With r2SCAN meta-GGA, we obtain for InAlBi2 (I-42d) a daylight transmittance at a film thickness of 200 nm of 0.00 %, a negative of the ratio of the real to the imaginary part of the permittivity at 555 nm of 0.00, a R(555 nm) of 38 % and a ΔR between polarizations at 555 nm of 2 points. Calculations on the lanthanum scandium sulfide LaScS<sub>3</sub> (#62) with r2SCAN meta-GGA yield a density ρ of 4.07 g/cm³, a decomposition energy ΔE<sub>d</sub> (compound minus competing phases) of -25 meV per atom and a cohesive energy per atom of 5.76 eV/atom.